## Na2ZnSnCl6 (R3, #146)
hybrid DFT (HSE06) results
lowest optical phonon at the zone centre (negative if imaginary): 31.42 cm⁻¹